According to r2SCAN+rVV10, the 180° domain wall on (11-20) in R3c LiTaO3 (the Y wall, at +1% biaxial strain across the polar axis) has a mean bond length of Li (inside a domain) of 2.165 Å, a mean bond length of Ta (inside a domain) of 1.992 Å, a mean bond length of Li (at the wall) of 2.183 Å, a mean bond length of Ta (at the wall) of 1.986 Å, a mean bond length of Li (at the moving wall's transition state) of 2.153 Å and a mean bond length of Ta (at the moving wall's transition state) of 1.986 Å.
At the r2SCAN+rVV10 level, the 180° DW on (31-40) in wurtzite-type LiI (an IDB* broken by a kink at every 3.5 cells, which steps forward by shifting these kinks along) shows a mean bond length of Li (inside a domain) of 2.752 Å, a mean bond length of Li (at the wall) of 2.753 Å and a mean bond length of Li (at the moving wall's transition state) of 2.748 Å.